DFT results

compound	space group	case	theory	remark	lattice thermal conductivity [W/(m K)]	isotope-pure lattice thermal conductivity (LTC) [W/(m K)]	lattice thermal conductivity κL for 100 nm grains [W/(m K)]	lattice component of thermal diffusivity [mm²/s]	constant-volume heat capacity [MJ/(m³ K)]	anharmonic phonon linewidth as a percentage of phonon frequency (weighted by heat capacity)
BaMnSbF	#129	evaluated at temperature T = 300 K	r2SCAN+rVV10	-	5.8	5.9	3.9	3.6	1.63	1.2
ZnScInS4	Imma	at 300 K	DFT-r2SCAN	-	5.4	5.5	2.7	3.0	1.79	2.3
Li₃Al(BO₃)₂	#2	evaluated at temperature T = 600 K	DFT-r2SCAN	-	3.0	3.0	2.7	0.82	3.67	6.3
Mg₂ZnBi₂	#72	evaluated at temperature T = 300 K	r2SCAN+rVV10	metallic, and in good metals electrons carry most of the heat; the lattice part leaves out scattering by electrons, so may be too high	1.1	1.1	0.78	0.68	1.60	6.5